DFT results

evGW0 from r2SCAN predicts that the cesium silver aluminum fluoride Cs2AgAlF6 (space group Fm-3m, cubic) has a minimum direct band gap (evGW0) of 8.12 eV.
evGW0 from r2SCAN gives BI3 (space group P6_3/m, hexagonal) a minimum direct band gap (evGW0) of 5.08 eV.